Simulation summary

InSSc2 (space group P63/mmc); r²SCAN+rVV10; volume 20.7 Å³ per atom
CdGeP2 chalcopyrite; strained cells' stresses (r²SCAN); longitudinal modulus CL as entered in AMSET 125 GPa
InSb4Te7 (space group P-3m1); r²SCAN+rVV10, from the optical spectrum; intraband plasma energy ħω_p 1.46 eV
Pt4Ta3(114) slab (space group I4/mmm); r2SCAN; surface energy per unit area 2.25 J/m²
N8TaTi7 (space group Fm-3m); r2SCAN; theoretical density 6.76 g/cm^3; formation energy ΔEcp relative to the most competing phases 30 meV atom⁻¹; energy of cohesion 6.78 eV atom⁻¹; DOS at EF 0.39 per eV per atom
Sc2TiO5 (space group Cmc21); r2SCAN; largest squared coupling factor of the longitudinal thickness mode 0.0 %; highest longitudinal piezoelectric charge constant 0.8 pC/N; maximum longitudinal piezoelectric constant e33 0.13 C/m²; largest transverse piezoelectric stress coefficient e31,f of a film clamped in plane 0.22 C/m²; maximum piezoelectric voltage constant g33 5.5 mV m/N; maximum energy harvesting figure of merit e31,f²/ε 0.3 GPa
TiTaSbO6 (space group P-1); r²SCANh; optical dielectric constant 5.31; lowest zone-center optical phonon frequency 72 1/cm; highest phonon frequency at Γ with the non-analytical term correction 914 1/cm
Ni3SiTi2 (space group P63/mmc); r2SCAN; E_form -0.64 eV atom⁻¹
ordered AgIn0.5Ga0.5TeSe (space group C2); Boltzmann equation in r²SCAN; wave-like tunneling fraction of the lattice thermal conductivity at 300 K from the Boltzmann transport equation with r2SCAN 13.85 %; max-to-min anisotropy ratio of the phonon thermal conductivity at 300 K from r²SCAN BTE calculations 1.37; smallest principal value of the lattice thermal conductivity tensor at 300 K from the Boltzmann transport equation with r²SCAN 0.62 W/(m·K); r2SCAN BTE mode-averaged phonon linewidth normalized by frequency at 300 K 6.05 %; directionally averaged lattice contribution to the thermal conductivity at 300 K (DFT, r2SCAN) 0.70 W/(m·K)
Ca2OPb2Sc2 (space group I4/mmm); HSE06 (remark: without scattering by electrons; metallic, and in good metals electrons carry most of the heat; the lattice part leaves out scattering by electrons, so may be too high); lattice thermal conductivity κa at 300 K (Boltzmann transport, HSE06 hybrid functional) 5.02 W/(m·K); κL along b at 300 K (BTE, HSE06) 5.02 W/(m·K); c-axis lattice thermal conductivity at 300 K from the Boltzmann transport equation with HSE06 1.88 W/(m·K); mean lattice contribution to the thermal conductivity at 300 K with all elements monoisotopic (Boltzmann equation, HSE06) 3.99 W/(m·K); largest principal value of the lattice thermal conductivity tensor at 300 K (HSE06) 5.02 W/(m·K)
Bi2ClDyO4 (space group P4/mmm); r²SCANh (remark: 4f moments left out); total magnetic moment per atom 0.00 μB/atom
N5Th6 (space group C2/m); r²SCAN, with independent particles; k_film(193 nm) 1.85; n (film, λ = 193 nm) 1.90; layer thickness d (OD = 3, λ = 193 nm) 57 nm
NiPb3Sc5 (space group P63/mcm); r2SCAN; total magnetic moment per atom 0.00 μB/atom
Ba2InO3I (space group P4/nmm); r2SCAN; theoretical density 5.96 g/cm^3; formation energy ΔEcp relative to the most competing phases -1 meV atom⁻¹; energy of cohesion 4.70 eV atom⁻¹
InS2Tl-III (space group P63/mmc); derived from AMSET without the carriers' screening of phonons (r²SCAN's bands fitted to HSE06's, with spin-orbit coupling), and from the phonons' Boltzmann equation (r²SCAN+rVV10); figure of merit zT at 900 K and optimal electron doping, with κl scaled from its 300 K value 0.741
Au2InMg7 (space group I4/mmm); the Boltzmann equation for a metal (on r²SCAN's electron-phonon coupling, with PBEsol's spin-orbit correction); r2SCAN electron mean free path at 300 K, including any spin-orbit correction 17.0 nm; resistivity due to electron-phonon scattering at 300 K 8.46 uOhm cm; r2SCAN square-wire resistivity ρ (w = 8 nm, T = 300 K, any SOC correction included) 20.5 uOhm cm; electron transport relaxation time τtr at 300 K (Drude model, r2SCAN, incl. any SOC correction) 17.1 fs; r2SCAN electrical resistivity anisotropy ratio (max/min, including any SOC correction) 1.61; phonon-limited resistivity at 300 K along the most conductive direction (r2SCAN, with any spin-orbit correction) 7.39 uOhm cm
AsCd2ISb2(201) slab (space group C2/c); r²SCAN+rVV10; surface energy per unit area 0.51 J/m²
CdHg2STe2 (space group I-4m2); r²SCAN+rVV10; computed energy band gap 0.00 eV
Mg3In2Se6 (space group R3); r²SCAN+rVV10; volume 27.7 Å³ per atom
2H-S2Sn; r²SCAN+rVV10; volume 23.1 Å³ per atom
CuNi2Sc2 (space group Immm); r²SCAN with the coupling to phonons; linear specific heat coefficient γel (r2SCAN, incl. any SOC correction) 8.86 mJ/(mol K²)
CdIn3Li4 (space group P-4m2); r²SCAN+rVV10; shear modulus μ 28 GPa; tensile modulus 69 GPa
SrAu8Zn4 (space group I4/mmm); r2SCAN; total magnetic moment per atom 0.00 μB/atom
Ca4O9Ta2 (space group P-3c1); r2SCAN; κph,a (300 K, r2SCAN BTE) 4.74 W/(m·K); b-axis lattice thermal conductivity at 300 K from the Boltzmann transport equation with r2SCAN 4.74 W/(m·K); lattice contribution to the c-axis thermal conductivity at 300 K from Boltzmann transport theory at the r2SCAN level 5.08 W/(m·K); r2SCAN BTE mean free path Λ50 at 50% thermal conductivity accumulation at 300 K 44.0 nm; direction-averaged phonon thermal conductivity of the isotopically pure crystal at 300 K from the Boltzmann transport equation with r2SCAN 4.90 W/(m·K); four-phonon (4ph) share of scattering among the phonons responsible for heat transport at 300 K from the Peierls–Boltzmann equation in r2SCAN 3.8 %